Computed values

* an O vacancy with added N near the interface of HfO2 on Si(001), 0.3 Å into the amorphous HfO2 from interface 1, the upper (001) face of Si against HfO2: r²SCAN (remark: one site in one model; the defect moves or rebonds away from this site; a nearby site is lower; not checked against measurements) passivation reaction energy (negative if exothermic) exchanging atoms with N2 molecules (Fermi level at mid-gap of Si) -2.29 eV, passivation reaction energy (negative if exothermic) from NH3, releasing 3/2 H2 (Fermi level at mid-gap of Si) -1.30 eV
* O-deficient site (V_O) with added N close to the a-Al2O3/a-InGaZn4O7 interface, within non-crystalline Al2O3, 0.2 Å from interface no. 1: r²SCAN (remark: one site in one model; a nearby site is lower; a lower state of another sort isn't counted; a lower structure may be missing; not checked against measurements) passivation reaction energy (negative if exothermic) exchanging atoms with N2 molecules (Fermi level at mid-gap of amorphous InGaZn4O7) 1.56 eV, passivation reaction energy (negative if exothermic) from NH3, releasing 3/2 H2 (Fermi level at mid-gap of amorphous InGaZn4O7) 2.55 eV
* O-deficient site (V_O) with added N close to the a-Al2O3/a-InGa3Zn2O8 interface, within non-crystalline Al2O3, 5.2 Å from interface no. 1: r²SCAN (remark: one site in one model; a lower structure may be missing; not checked against measurements) passivation reaction energy (negative if exothermic) exchanging atoms with N2 molecules (Fermi level at mid-gap of amorphous InGa3Zn2O8) 2.27 eV, passivation reaction energy (negative if exothermic) from NH3, releasing 3/2 H2 (Fermi level at mid-gap of amorphous InGa3Zn2O8) 3.26 eV
* O vacancy with added N near the interface of amorphous HfO2 on monolayer WSe2, within non-crystalline HfO2, 2.0 Å from interface no. 1: HISS (remark: one site in one model; the defect moves or rebonds away from this site; includes a wider rearrangement of the stack; a lower structure may be missing; not checked against measurements) passivation reaction energy (negative if exothermic) exchanging atoms with N2 molecules (Fermi level at mid-gap of monolayer WSe2) -0.42 eV, passivation reaction energy (negative if exothermic) from NH3, releasing 3/2 H2 (Fermi level at mid-gap of monolayer WSe2) 0.80 eV
* near-interface O vacancy with N incorporated in an amorphous Al2O3/bixbyite In2O3(001) stack, within non-crystalline Al2O3, 1.9 Å from interface no. 1: r²SCAN (remark: one site in one model; includes a wider rearrangement of the stack; a lower structure may be missing; not checked against measurements) passivation reaction energy (negative if exothermic) exchanging atoms with N2 molecules (Fermi level at mid-gap of bixbyite In2O3) 3.86 eV, passivation reaction energy (negative if exothermic) from NH3, releasing 3/2 H2 (Fermi level at mid-gap of bixbyite In2O3) 4.85 eV
* an O vacancy with added N near the interface of amorphous SiO2 on amorphous InGaZnO4 (model 2), 5.7 Å into the amorphous SiO2 from interface 1: HSE06 (remark: one site in one model; not checked against measurements) passivation reaction energy (negative if exothermic) exchanging atoms with N2 molecules (Fermi level at mid-gap of amorphous InGaZnO4) 1.04 eV, passivation reaction energy (negative if exothermic) from NH3, releasing 3/2 H2 (Fermi level at mid-gap of amorphous InGaZnO4) 2.15 eV
* O-deficient site (V_O) with added N close to the a-Al2O3/a-InGaZnO4 interface, within non-crystalline Al2O3, 1.2 Å from interface no. 1: HSE06 (remark: one site in one model; includes a wider rearrangement of the stack; a lower structure may be missing; not checked against measurements) passivation reaction energy (negative if exothermic) exchanging atoms with N2 molecules (Fermi level at mid-gap of amorphous InGaZnO4) 3.05 eV, passivation reaction energy (negative if exothermic) from NH3, releasing 3/2 H2 (Fermi level at mid-gap of amorphous InGaZnO4) 4.16 eV
* an O vacancy with added N near the interface of amorphous Al2O3 on amorphous In3GaZn2O8, 0.4 Å into the amorphous Al2O3 from interface 1: HISS (remark: one site in one model; a lower structure may be missing; not checked against measurements) passivation reaction energy (negative if exothermic) exchanging atoms with N2 molecules (Fermi level at mid-gap of amorphous In3GaZn2O8) 4.12 eV, passivation reaction energy (negative if exothermic) from NH3, releasing 3/2 H2 (Fermi level at mid-gap of amorphous In3GaZn2O8) 5.35 eV
* O-deficient site (V_O) with added N close to the a-HfO2/a-InGaZn4O7 interface, within non-crystalline InGaZn4O7, 0.6 Å from interface no. 1: HISS (remark: one site in one model; a nearby site is lower; a lower state of another sort isn't counted; includes a wider rearrangement of the stack; a lower structure may be missing; its depth differs with its charge; not checked against measurements) passivation reaction energy (negative if exothermic) exchanging atoms with N2 molecules (Fermi level at mid-gap of amorphous InGaZn4O7) 2.73 eV, passivation reaction energy (negative if exothermic) from NH3, releasing 3/2 H2 (Fermi level at mid-gap of amorphous InGaZn4O7) 3.96 eV
* an O vacancy with added N near the interface of amorphous HfO2 on amorphous InGa3Zn2O8, 1.0 Å into the amorphous HfO2 from interface 1: r²SCAN (remark: one site in one model; includes a wider rearrangement of the stack; a lower structure may be missing; not checked against measurements) passivation reaction energy (negative if exothermic) exchanging atoms with N2 molecules (Fermi level at mid-gap of amorphous InGa3Zn2O8) 1.55 eV, passivation reaction energy (negative if exothermic) from NH3, releasing 3/2 H2 (Fermi level at mid-gap of amorphous InGa3Zn2O8) 2.54 eV
* an O vacancy with added N near the interface of amorphous HfO2 on amorphous In3GaZn2O8, 0.0 Å into the amorphous HfO2 from interface 2: HSE06 (remark: one site in one model; includes a wider rearrangement of the stack; a lower structure may be missing; not checked against measurements) passivation reaction energy (negative if exothermic) exchanging atoms with N2 molecules (Fermi level at mid-gap of amorphous In3GaZn2O8) 2.28 eV, passivation reaction energy (negative if exothermic) from NH3, releasing 3/2 H2 (Fermi level at mid-gap of amorphous In3GaZn2O8) 3.40 eV
* O vacancy with added N near the interface of orthorhombic Hf0.5Zr0.5O2(100) on amorphous SiO2, in orthorhombic Hf0.5Zr0.5O2, 0.7 Å from interface 1: r²SCAN (remark: one site in one model; not checked against measurements) passivation reaction energy (negative if exothermic) exchanging atoms with N2 molecules (Fermi level at mid-gap of orthorhombic Hf0.5Zr0.5O2) 1.74 eV, passivation reaction energy (negative if exothermic) from NH3, releasing 3/2 H2 (Fermi level at mid-gap of orthorhombic Hf0.5Zr0.5O2) 2.73 eV